Computed values

According to r²SCAN+rVV10, the etch step (*Si)SiF3 + F2(g) → *SiF + SiF4(g) (F2 breaking the last Si-Si back bond; once the site has reacted with 2 F2) on Si(100)-(2×1) surface with every surface dimer terminated by one F per atom (1.18 nm² supercell) has a zero-point correction to the reaction energy (from the separated reactants to the separated products) of 0.06 eV.